LiLaGe₂ (Pnma), (001) slab, 21.5 Å thick film; PBEsol; surface energy: 1.09 J/m2
HfTa₂Nb₂, (0001) thin film, about 10 Å thick, orientation given in the ordered crystal's axes, with titanium in place of the outermost tantalum; PBEsol; magnetic moment: 0.18 μB/atom
WCo₂Ni (P4/mmm); r2SCAN; calculated band gap: 0.00 eV
LiBaBO3 (P21/c), Mn substituting for Li, 1 in 4; HSE06; calculated widest gap near the Fermi level: 1.919 eV; calculated gap between filled and empty levels: 1.751 eV; net spin moment of the cell: 4 μB; largest spin moment on one atom: 3.997 μB
Y4ZnGa3 (Imm2), (010) surface, 6.4 Å film; PBEsol; density of states within about 0.2 eV of the Fermi level: 1.134 states/eV per atom
CsRb₂Au₃Sb₂ (R3̄m); PET-OMat-S (machine-learned potential); volume: 36.5 Å³/atom
Cu₂SiTe₃ (Fdd2), (010) slab, 12.5 Å thick film; HSE06; calculated band gap: 0.50 eV
CsSmS₂ (R3̄m); r2SCAN; magnetic moment: 1.25 μB/atom
Fe₅Ge₃ (Im3̄m); PBEsol+DMFT; largest lasting moment of a d shell in the paramagnet: 2.312 μB; largest instantaneous moment of a d shell: 2.570 μB
Ta2Pd (Fmmm); HSE12; density of states within about 0.2 eV of the Fermi level: 0.614 states/eV per atom; mean Fermi velocity: 5.663 10⁵ m/s
Cs2PdCuCl6 (I4/mmm); r2SCAN; density of states within about 0.4 eV of the Fermi level: 0.256 states/eV per atom
Sc₂Nb₃Ge₃ (Amm2); rev-vdW-DF2; density of states within about 0.4 eV of the Fermi level: 0.545 states/eV per atom
Mg3Y3IrAgCu (P3), neutral Ir-on-Mg antisite, 27-atom cell, from the pure elements; SevenNet-0 (machine-learned potential); formation energy: -0.73 eV
MgZr₂N (R3m); r2SCAN; lattice constant a: 3.294 Å; lattice constant c: 23.20 Å; density: 5.045 g/cm³; mean distance to the nearest neighbour: 2.505 Å; shortest distance between two atoms: 2.251 Å
cubic perovskite strontium ferrate(IV) (Pm3̄m), Cu substituting for Fe, substitution level 1/8; LDA (remark: doubtful); spin polarisation near the Fermi level: -19.48 %
LaAg₂Al₂ (I4/mmm), (100) slab, 9.0 Å thick film; SOGGA; work function: 3.73 eV